When S at the O position (S_{O}) in m-hafnium oxide is calculated with DFT-r2SCAN (remark: the host may rearrange around S_O(+6); S_O(+6) may not be converged), the metastable transition level above valence band (+6/+5) is 0.73 eV. We ran DFT-HSE06 on N at the O position next to the H interstitial (N_{O}–H_{i}) in monoclinic zirconia [#14] and found that its metastable transition level above valence band (+4/+3) is 1.52 eV, its metastable transition level below conduction band (+4/+3) is 3.69 eV, its metastable transition level above valence band (+3/+2) is 0.74 eV, its metastable transition level below conduction band (+3/+2) is 4.47 eV, its metastable transition level above valence band (+2/+1) is 2.23 eV and its metastable transition level below conduction band (+2/+1) is 2.98 eV.